Calculated properties

RhRuTiGe (F-43m, No. 216), with the lattice vectors of MnRuRhGe / vdW-DF2 / minimum optical phonon frequency ω_min at the Γ point (imaginary modes negative): 95.80 cm-1
MgTa3 (P4/mmm, No. 123) / HSE06 / minimum optical phonon frequency ω_min at the Γ point (imaginary modes negative): 100.7 cm-1
PtCsRbC2 (P3m1, No. 156) / PBEsol / minimum optical phonon frequency ω_min at the Γ point (imaginary modes negative): 31.47 cm-1
Fr2AgGaF6 (Fm-3m), +1.5% biaxial strain in the (111) plane, other dimensions held / HSE06 / minimum optical phonon frequency ω_min at the Γ point (imaginary modes negative): 50.09 cm-1
Pd4YMg (F-43m, No. 216) / HSE06 / minimum optical phonon frequency ω_min at the Γ point (imaginary modes negative): -43.49 cm-1
PtCaN (P4/mmm, No. 123) / PET-MAD-S 1.6 (machine-learned potential) / minimum optical phonon frequency ω_min at the Γ point (imaginary modes negative): 140.1 cm-1
GaCo2Hf (Fm-3m, No. 225), uniaxial [111] strain of -1% / PBEsol / minimum optical phonon frequency ω_min at the Γ point (imaginary modes negative): 190.8 cm-1
SiO2 (P2_1/c, No. 14), under biaxial strain of -2.4% in the (001) plane, other dimensions fixed / r2SCAN / minimum optical phonon frequency ω_min at the Γ point (imaginary modes negative): 24.78 cm-1 / orientationally averaged electronic relative permittivity εr,∞: 2.243 / n_avg (long-wavelength limit, mean over directions): 1.498 [observed: unstrained SiO2 (phase not stated): electronic permittivity = 2.3 (square of refractive index); unstrained SiO2 (quartz, P3121): refractive index = 1.553 (at 589.3 nm, 293 K)]
SnCGeSi5 (Pmm2), +2.25% shear strain between [001] and [010] / HSE06 / minimum optical phonon frequency ω_min at the Γ point (imaginary modes negative): 73.00 cm-1
PdIn2 (I4/mcm) / PBEsol / minimum optical phonon frequency ω_min at the Γ point (imaginary modes negative): 78.32 cm-1
K2CdSiO4 (I-4) / MACE-MPA-0 (machine-learned potential) (remark: doubtful: it relaxed to a cell whose proportions differ from the given one's by over 8%) / minimum optical phonon frequency ω_min at the Γ point (imaginary modes negative): 67.70 cm-1
ordered Cd0.25Zn0.75Se0.75Te0.25 (Cm, No. 8), +3% [001] uniaxial strain, lateral dimensions fixed / r2SCAN / minimum optical phonon frequency ω_min at the Γ point (imaginary modes negative): 34.71 cm-1
AlCoO3 (R-3, No. 148) / PET-OMat-S (machine-learned potential) / minimum optical phonon frequency ω_min at the Γ point (imaginary modes negative): 295.8 cm-1
AgTi2 (I4/mmm, No. 139), uniaxial [100] strain of -1% / r2SCAN / minimum optical phonon frequency ω_min at the Γ point (imaginary modes negative): 128.1 cm-1
ordered Cd0.6Zn0.4S0.8Se0.2 (R3m, No. 160) / MACE-MPA-0 (machine-learned potential) / minimum optical phonon frequency ω_min at the Γ point (imaginary modes negative): 24.52 cm-1
AsNO (I2_12_12_1, No. 24) / PBEsol / minimum optical phonon frequency ω_min at the Γ point (imaginary modes negative): 175.6 cm-1 / average κL at room temperature: 21.66 W m-1 K-1 / average lattice thermal conductivity of the isotopically pure crystal at room temperature: 21.67 W m-1 K-1